DFT results

Q: What does hybrid DFT (HSE06) give for a pair made of a Hf atom occupying an Al lattice site and a Mg atom occupying an Al lattice site in α-aluminum oxide [R-3c] (charge +1, spin 1/2, about C1 symmetry, nucleus: Mg with 6 O at 1.89 to 2.36 Å, part of the defect, 2.36 Å from the atom with the most spin) (remark: the isotropic part lacks core polarization)?
A: The principal value of A(²⁵Mg) with the lowest magnitude is 1.22 MHz, the principal value of A(²⁵Mg) with the second-largest magnitude is 2.42 MHz and the largest-magnitude ²⁵Mg A-tensor eigenvalue is 2.43 MHz.

Task: estimate the hybrid DFT (HSE06) result for a pair made of substitutional Al and substitutional Mg in carbon (C) [Fd-3m] (charge +1, spin 1, about C3v symmetry, nucleus: Mg with 6 C at 1.99 to 2.25 Å and 1 Al at 2.12 Å, part of the defect, 1.99 Å from the atom with the most spin) (remark: the isotropic part lacks core polarization).
Answer: principal value of A(²⁵Mg) with the lowest magnitude 12.7 MHz, principal value of A(²⁵Mg) with the second-largest magnitude 12.7 MHz and largest-magnitude ²⁵Mg A-tensor eigenvalue 18.0 MHz

Q: What does hybrid DFT (HSE06) give for a pair made of a Mg atom occupying a B lattice site and a vacant N site in boron nitride (BN) [F-43m] (charge -1, spin 1/2, about Cs symmetry, nucleus: Mg with 3 N at 1.93 to 1.95 Å, part of the defect, 2.28 Å from the atom with the most spin) (remark: the isotropic part lacks core polarization)?
A: The principal value of A(²⁵Mg) with the lowest magnitude is 3.87 MHz, the principal value of A(²⁵Mg) with the second-largest magnitude is 4.02 MHz and the largest-magnitude ²⁵Mg A-tensor eigenvalue is -5.27 MHz.

Q: What does hybrid DFT (HSE06) give for an Ag atom occupying a Mg lattice site in magnesia (MgO) (charge 0, spin 1/2, about D4h symmetry, nucleus: Mg with 6 O at 2.09 to 2.13 Å, 2.99 Å from the atom with the most spin, mean of 8 alike) (remark: the isotropic part lacks core polarization)?
A: The principal value of A(²⁵Mg) with the lowest magnitude is 0.41 MHz, the principal value of A(²⁵Mg) with the second-largest magnitude is 0.67 MHz and the largest-magnitude ²⁵Mg A-tensor eigenvalue is 0.76 MHz.